First-principles data

- a regular O atom (as a self-trapping site) near the interface of amorphous HfO2 on amorphous SiO2, 0.3 Å into the amorphous HfO2 from interface 1, at a site bonded to 1 Hf + 1 Si: TASK (remark: one site in one model; shallow levels aren't counted) stable charge across the gap of amorphous HfO2 0.00 e